Computed values

[rev-vdW-DF2] MoOCl₃(ads) → MoCl₃(ads) + O(ads) on Mo(110) at a C₂H₅ precoverage of 3.6 nm⁻², in-plane cell area 1.12 nm² (remark: this method missed its lab check on clean surfaces' barriers; the layer rearranges into a higher form than its reference, and a lower one may exist; only an estimate, as no saddle converged): energy of the activated complex relative to the reactant in the gas phase = -4.11 eV, E_TS(covered) − E_TS(clean), both relative to the gas phase = 0.68 eV
[optB88-vdW//rev-vdW-DF2] elementary step RuCl₂(CO)₃* → RuCl₂(CO)₂* + CO* on Ru(0001) at an Al precoverage of 13.8 nm⁻², in-plane cell area 1.02 nm² (remark: the same calculation in rev-vdW-DF2 missed its lab check on clean surfaces' barriers; the surface itself rearranges; only an estimate, as no saddle converged): energy of the activated complex relative to the reactant in the gas phase = -2.36 eV, E_TS(covered) − E_TS(clean), both relative to the gas phase = 2.18 eV
[RPBE//rev-vdW-DF2] reaction Ir(cod)(Cp)* → Ir(cod)* + (Cp)* on Ir(111) precovered with 7.4 O per nm², 1.61 nm² cell, cod: 1,5-cyclooctadiene (remark: any barrier to entering the layer is left out; DFT didn't follow the whole path): energy of the activated complex relative to the reactant in the gas phase = 2.55 eV